First-principles data

r2SCAN meta-GGA run on amorphous ternary oxide containing gallium and zinc in a mole ratio of 1 to 1, Zn atom (bonded to 4 O; 2.44 Å from the defect) at interstitial H (charge +1; as a hydroxyl; nearest metals Ga at 2.4 Å, Zn at 2.4 Å, Ga at 2.7 Å, Ga at 2.7 Å and Zn at 2.9 Å) (remark: not checked against measurements; a learned potential made the glass; includes a lasting rearrangement of the glass; without the cell's charged background, about 0.2 eV higher per unit of positive charge; with the core hole its sign may differ) finished: ΔEB(Zn 1s, initial state) with respect to the pristine-film Zn average = 0.35 eV, Zn 1s BE shift (initial state only, same atom, defective minus pristine) = 0.04 eV
r2SCAN meta-GGA run on amorphous In-Ga-Zn-O (In:Ga:Zn = 5:1:6), Zn atom (bonded to 4 O; 3.50 Å from the defect) at an O vacancy (charge 0; the missing O was bonded to 3 In; nearest metals In at 1.5 Å, In at 2.2 Å, In at 2.6 Å, In at 3.5 Å and Zn at 3.5 Å) (remark: not checked against measurements; a learned potential made the glass; includes a lasting rearrangement of the glass; with the core hole its sign may differ) finished: ΔEB(Zn 1s, initial state) with respect to the pristine-film Zn average = 0.13 eV, Zn 1s BE shift (initial state only, same atom, defective minus pristine) = 0.30 eV